DFT results

- (OH + H)/GaN(10-10) (1 OH per top Ga site, 1 H per top N site), etch step *Ga + *OH + HF(g) → *Ga-F + H2O(g) (HF turning OH into H2O), computational cell spanning 0.99 nm² in the surface plane: r2SCAN+rVV10 Ga-F distance in the product between the atoms that were meant to bond 3.43 Å